Computed values

compound & symmetry & case & theory & remark & result \\
\hline
Bi2O2Se & I4/mmm, no. 139 & Bi 4f photoelectron line, reference: bismuth, in space group 166 & DFT (r2SCAN) & - & binding energy from the valence band top 157.84 eV; binding energy shift 0.84 eV; initial state part of the shift 0.11 eV; screening part of the shift 0.73 eV \\
Na3ReO5 & P3_121, no. 152 & - & DFT (r2SCAN) & - & largest longitudinal e 0.37 C/m²; largest longitudinal d 7.5 pC/N; largest shear d 15.4 pC/N; size of hydrostatic d 0.0 pC/N; largest longitudinal g 88.0 mV m/N; largest thickness coupling k2 1.9 % \\
HgC4N2H4Cl2 & C2/m, no. 12 & electron transport & HSE06 + spin-orbit coupling & - & Seebeck coefficient at 300 K (doping 1e+18 per cm³) -560 μV/K; Seebeck coefficient at 300 K (doping 1e+19 per cm³) -363 μV/K; Seebeck coefficient at 300 K (doping 1e+20 per cm³) -178 μV/K; Seebeck coefficient at 300 K (doping 1e+21 per cm³) -49 μV/K \\
Hf3SnO8 & P2, no. 3 & - & DFT (r2SCAN) & - & mean on site force constant (Hf) 366 N/m; mean on site force constant (Sn) 404 N/m; mean on site force constant (O) 222 N/m \\
Ba2Cu2O5 & Pna2_1, no. 33 & at T = 600 K & DFT (r2SCAN) & - & frequency below which heat is carried (50%) 33 cm-1; frequency below which heat is carried (90%) 117 cm-1 \\
BaGaSbS4 & P2_1/m, no. 11 & - & r2SCAN+rVV10 and r2SCAN & - & hole Frohlich coupling 3.62; hole polaron binding 87 meV; mean longitudinal polar phonon 22 meV \\
Tl2PbZrS4 & C2/c, no. 15 & - & r2SCAN + spin-orbit coupling & The undoped crystal's own electrons and holes change the coefficient by 10 μV/K or more up to 10¹⁸ per cm³ at 900 K, and the second set's often at heavier doping and lower temperature too. Those values hang on the gap, and on giving electrons and holes the same relaxation time. r2SCAN usually makes a gap too narrow. HSE06 gives these bands a gap of 1.19 eV & undoped conductivity over relaxation time (best conducting, 600 K) 0.00045 ×10¹⁸ per Ω m s; undoped conductivity over relaxation time (best conducting, 900 K) 0.016 ×10¹⁸ per Ω m s; undoped conductivity over relaxation time (second, 600 K) 0.00029 ×10¹⁸ per Ω m s; undoped conductivity over relaxation time (second, 900 K) 0.011 ×10¹⁸ per Ω m s; undoped conductivity over relaxation time (third, 600 K) 0.00027 ×10¹⁸ per Ω m s; undoped conductivity over relaxation time (third, 900 K) 0.0097 ×10¹⁸ per Ω m s \\
CsSmS2 & P63/mmc & holes & r2SCAN + spin-orbit coupling & - & Seebeck coefficient at 300 K (doping 1e+18 per cm³) 582 μV/K; Seebeck coefficient at 300 K (doping 1e+19 per cm³) 384 μV/K; Seebeck coefficient at 300 K (doping 1e+20 per cm³) 196 μV/K; Seebeck coefficient at 300 K (doping 1e+21 per cm³) 69 μV/K \\
Cs2CoCl4 & Pnma, no. 62 & - & r2SCAN+U+rVV10 & - & mean on site force constant (Cs) 27 N/m; mean on site force constant (Co) 165 N/m; mean on site force constant (Cl) 62 N/m \\
KMnAs & P4/nmm, no. 129 & - & r2SCAN+rVV10 & - & mean on site force constant (K) 38 N/m; mean on site force constant (Mn) 96 N/m; mean on site force constant (As) 106 N/m \\
SrSi2B2O8 & Pnma & electrons & HSE06 + spin-orbit coupling & - & Seebeck coefficient at 300 K (doping 1e+18 per cm³) -409 μV/K; Seebeck coefficient at 300 K (doping 1e+19 per cm³) -218 μV/K; Seebeck coefficient at 300 K (doping 1e+20 per cm³) -71 μV/K \\
huntite-type SmFe3(BO3)4 & - & - & r2SCAN+U and HSE06 & - & strongest infrared line 1211 cm-1; strongest infrared line's intensity 7806 km/mol; total infrared intensity 22334 km/mol; highest polar longitudinal frequency 1427 cm-1 \\
Ag2PbO2 & C2/c, no. 15 & electron transport & HSE06 + spin-orbit coupling & - & Seebeck coefficient at 300 K (doping 1e+18 per cm³) -419 μV/K; Seebeck coefficient at 300 K (doping 1e+19 per cm³) -228 μV/K; Seebeck coefficient at 300 K (doping 1e+20 per cm³) -79 μV/K; Seebeck coefficient at 300 K (doping 1e+21 per cm³) -28 μV/K \\
C12H21N2NaS & P-1 & electrons & r2SCAN + spin-orbit coupling & The electrons are so heavy that they may hop rather than move in bands, which the calculation assumes & Seebeck coefficient at 600 K (doping 1e+18 per cm³) -738 μV/K; Seebeck coefficient at 600 K (doping 1e+19 per cm³) -540 μV/K; Seebeck coefficient at 600 K (doping 1e+20 per cm³) -341 μV/K; Seebeck coefficient at 600 K (doping 1e+21 per cm³) -139 μV/K \\
GeTe2 & I-42d & - & r2SCAN+rVV10 & - & energy above hull 25 meV/atom; cohesive energy 3.04 eV/atom; density 5.36 g/cm³; formation energy with spin-orbit coupling -0.021 eV/atom \\
Cu2ScO4 & C2/c, no. 15 & - & DFT (r2SCAN) & without LO-TO splitting & highest zone-center phonon frequency 679 cm-1 \\